DFT results

| compound | system | functional | remark | result |
|---|---|---|---|---|
| amorphous SiO2 with 4.1 OH per nm² | reaction O-H* + O-V(NMe2)3* → (O)2V(NMe2)2* + HNMe2 (later ligand exchange; following O-H* + V(NMe2)4 → O-V(NMe2)3* + HNMe2; the grafted V is bonded to one O of the surface), 1.45 nm² cell | HSE06-D3(BJ)//r²SCAN+rVV10 | r2SCAN+rVV10 missed its lab check on barriers; a higher saddle may lie on the way; one patch of a glass that a learned potential made | activation barrier 0.65 eV; reverse barrier (from the adsorbed products) 0.50 eV; overall barrier (largest rise from any state to a later one, desorption included) 0.75 eV |
| α-Al$_{2}$O$_{3}$(0001), hydroxylated, 15.3 bridging OH groups/nm² | reaction O-Al(OiPr)2* + H2O → O-Al(OH)(OiPr)* + iPrOH (co-reactant's ligand exchange; following O-H* + Al(OiPr)3 → O-Al(OiPr)2* + iPrOH; the grafted Al is bonded to one O and two OH of the surface), 1.37 nm² simulation cell | ωB97M-V//r²SCAN+rVV10 | r2SCAN+rVV10 missed its lab check on barriers | activation barrier (from the adsorbed state) 0.45 eV; transition-state energy (relative to the separated reactants) -0.24 eV; reverse barrier (from the adsorbed products) 0.13 eV; overall barrier (largest rise from any state to a later one, desorption included) 0.86 eV |
| InF3(01-12) | ligand transfer F* + TiCl4 → Cl* + TiFCl3, which hands Cl to a top In atom (originally bonded to 6 F; already with 2 Cl in place of as many F), 1.17 nm² cell | RPBE//r²SCAN+rVV10 | r2SCAN+rVV10 missed its lab check on barriers; a lower path may exist; no saddle was found; the ligand ends on another atom | activation barrier (from the adsorbed state) -0.17 eV |
| bare ZrO$_{2}$($\bar{1}$11) in the monoclinic phase | reaction SiH3(NiPr2) → SiH3* + NiPr2* (dissociative adsorption), computational cell spanning 1.33 nm^2 | rev-vdW-DF2//r²SCAN+rVV10 | r2SCAN+rVV10 missed its lab check on barriers; a barrierless path may exist | activation barrier (from the adsorbed state) 0.53 eV; transition-state energy (relative to the separated reactants) -0.53 eV; reverse barrier 0.65 eV; overall barrier (largest rise from any state to a later one) 0.53 eV |
| Ge(100)-p(2×2) with tilted dimers and no adsorbates | reaction SiH3* → SiH2* + H* (further dissociation; following SiH3(NiPr2) → SiH3* + NiPr2*; the grafted Si is bonded to one Ge of the surface), 1.28 nm² simulation cell | RPBE//r²SCAN+rVV10 | not checked against measurements; a lower path may exist; a spin crossing wasn't calculated; a structure isn't fully relaxed; its electronic state is in doubt | activation barrier 1.36 eV |
| hydroxylated anatase TiO2(001), with 4.7 terminal OH per nm² | reaction O-H* + TiCp2Me2 → O-Ti(C5H5)2Me* + CH4 (first ligand exchange), 1.28 nm² cell | ωB97M-V//r²SCAN+rVV10 | r2SCAN+rVV10 missed its lab check on barriers | activation barrier (from the adsorbed state) 0.51 eV; transition-state energy (relative to the separated reactants) -0.29 eV; reverse barrier (from the adsorbed products) 2.24 eV; overall barrier (largest rise from any state to a later one, desorption included) 0.51 eV |
| 2×1-reconstructed silicon (001) surface passivated with hydrogen | reaction GaCH3(g) + H* → GaH(CH3)* (insertion in a surface bond) at a surface Ge atom next to Ge, computational cell spanning 2.36 nm^2 | HSE06-D3(BJ)//r²SCAN+rVV10 with a ωB97M-V cluster correction | not checked against measurements | activation barrier (from the adsorbed state) 1.18 eV; transition-state energy (relative to the separated reactants) 0.69 eV; reverse barrier 2.03 eV |
| otherwise H-terminated C(110) diamond surface | reaction BH2* → BH* + H* (decomposition of an adsorbed fragment; the group's H moves to a surface C atom that is bonded to its site) at two bonded surface atoms (C-BH2 and bare C), computational cell spanning 1.07 nm^2 | HSE06-D3(BJ)//r²SCAN+rVV10 with a ωB97M-V cluster correction | r2SCAN+rVV10 missed its lab check on barriers; other bonds change too; the surface rearranged as it relaxed | activation barrier 1.36 eV; reverse barrier 1.17 eV |
| otherwise clean InAs(110) | reaction C2H5* + H* → C2H6(g) (recombinative desorption) at two top atoms that face each other across a trough (In-C2H5 and As-H), 1.57 nm² cell | rev-vdW-DF2//r²SCAN+rVV10 | r2SCAN+rVV10 missed its lab check on barriers | activation barrier 0.81 eV; reverse barrier (from the adsorbed products) 1.87 eV |
| otherwise H-covered Si(110) | reaction Ga(CH3)2* + H* → GaCH3* + CH4(g) (elimination from an adsorbed fragment; the group's CH3 leaves with the other site's H, and its Ga atom bonds to that site) at two bonded surface atoms (Si-Ga(CH3)2 and Si-H), 1.25 nm² cell | HSE06-D3(BJ)//r²SCAN+rVV10 | not checked against measurements | activation barrier 2.11 eV; reverse barrier (from the adsorbed products) 1.21 eV |
| hydroxylated In$_{2}$O$_{3}$ (bixbyite) (111), 3.4 bridging OH/nm^2 | reaction OH* + H2O2 → OOH* + H2O (surface group's replacement), 1.78 nm² simulation cell | HSE06-D3(BJ)//r²SCAN+rVV10 | not checked against measurements; a higher saddle may lie on the way; the barrier may be largely the molecule's release from another site; the saddle may be that of another motion | activation barrier (largest rise from a minimum to a saddle) 0.44 eV; transition-state energy (relative to the separated reactants) -0.97 eV; reverse barrier (from an intermediate) 0.07 eV; overall barrier (largest rise from any state to a later one, desorption included) 1.09 eV |
| amorphous Si$_{3}$N$_{4}$ terminated with 4.3 F atoms and 4.3 NH groups per nm² | etch step (*N)SiF3 + HF(g) + H2O(g) → *NH + H2O(g) + SiF4(g) (HF breaking the last Si-N back bond, with H2O as the proton's relay; once the site has reacted with 2 HF), at the Si atom initially coordinated to three F at 1.57, 1.57 and 1.58 Å and one N at 1.68 Å, breaking the 1.68 Å bond, 1.16 nm² supercell | RPBE//r²SCAN+rVV10 | r2SCAN+rVV10 missed its lab check on barriers; a higher saddle may lie on the way; its edge-sharing tetrahedra may be unusually reactive; one patch of a glass that a learned potential made; one site of one small amorphous model; the reference surface relaxed to a lower form; the surface is metastable, as it has a lower form | activation barrier (from the adsorbed state) 1.44 eV; transition-state energy (relative to the separated reactants) 0.94 eV; reverse barrier (from the adsorbed products) 1.74 eV; overall barrier (largest rise from any state to a later one, desorption included) 1.44 eV |
| hydroxylated HfO$_{2}$($\bar{1}$11) of the monoclinic phase, with 2.3 terminal and 2.3 bridging OH groups per nm² | reaction O-H* + InCl3 → O-InCl2* + HCl (first ligand exchange), computational cell spanning 1.31 nm^2 | HSE06-D3(BJ)//r²SCAN+rVV10 | r2SCAN+rVV10 missed its lab check on barriers; no saddle was found | activation barrier (from the adsorbed state) 2.17 eV |
| Ta(110) clean surface | reaction Me* + H* → CH4 (ligand's removal by adsorbed hydrogen; following CH4 → Me* + H*), 1.23 nm² simulation cell | RPBE//r²SCAN+rVV10 | not checked against measurements | activation barrier 1.83 eV; reverse barrier (from the adsorbed products) 1.02 eV |
| otherwise H-covered InN(0001) | reaction H2O(g) + Cl* → OH* + HCl(g) (exchange with a surface group; the molecule's H atom bonds to the surface group's Cl atom, and the rest of the molecule stays on the surface) at a surface In atom, H on three top atoms in four, a neighbouring In bears H, 1.30 nm² cell | RPBE//r²SCAN+rVV10 | not checked against measurements; no saddle was found | activation barrier (from the adsorbed state) 1.50 eV |
| otherwise H-covered (0001) surface of 4H-SiC | reaction H(g) + NH2* → NH* + H2(g) (abstraction by a radical) at a surface Si atom, H* on an Si next to the site, 0.98 nm² cell | ωB97M-V//r²SCAN+rVV10 | r2SCAN+rVV10 missed its lab check on barriers | activation barrier (from the adsorbed state) 0.77 eV; transition-state energy (relative to the separated reactants) 0.81 eV; reverse barrier (from the adsorbed products) 0.40 eV; overall barrier (largest rise from any state to a later one, desorption included) 0.81 eV |